Computed values

1. TlCdAsCl6 in P312: r2SCAN+rVV10 shifted to the HSE06 gap long-wavelength index of refraction 2.04, clamped-ion dielectric permittivity ε(∞) 4.15, index of refraction n for 589 nm light 2.13, long-wavelength Δn 0.013, Δn at 589 nm 0.017, Abbe's number 15
2. Cs₃U₂Ge₂O₁₁ in P2₁/c, monoclinic: HSE06 computed band gap 3.1 eV
3. ScRuPtIn in F-43m: r2SCAN E_f -0.8 eV/atom
4. AcBi2O4Br in P4/mmm: r2SCAN with spin–orbit coupling r2SCAN+SOC band gap 1.32 eV
5. YAgIn in P6̄2m, hexagonal: r2SCAN EFG V_zz (Y) -2.77 ×10²¹ V/m², asymmetry parameter of the electric field gradient at Y 0.51, EFG V_zz (In) -7.37 ×10²¹ V/m², asymmetry parameter of the electric field gradient at In 0.12, magnitude of C_Q(In) 138 MHz, highest nuclear quadrupole resonance frequency of indium 22.9 MHz
6. Ba₃CeZrS₆ in R3̄c, rhombohedral: r2SCAN+rVV10 shifted to the HSE06 gap computed absorption threshold measured from the band-gap energy 0.04 eV, E_onset (direct absorption, α = 10/μm) 0.84 eV, photovoltaic efficiency limit of a 0.5 μm film from direct optical transitions 24.1 %
7. Sc₈Au₂C₃N₃ in P3̄m1, trigonal: r2SCAN bare Drude plasma energy 2.74 eV, minimum unscreened plasma energy over polarizations 0.54 eV, lowest plasmon frequency 12.46 eV, plasmonic quality factor −ε_1/ε_2 at 633 nm 0.13, solar absorptance of an opaque sample 49 %, T_lum (film thickness 10 nm) 39 %
8. Mn₂AsP in Pmma, orthorhombic: r2SCAN EFG V_zz (As) 2.24 ×10²¹ V/m², asymmetry parameter of the electric field gradient at As 0.27, magnitude of C_Q(As) 16.9 MHz, highest nuclear quadrupole resonance frequency of arsenic 8.54 MHz, EFG V_zz (P) 0.60 ×10²¹ V/m², asymmetry parameter of the electric field gradient at P 0.23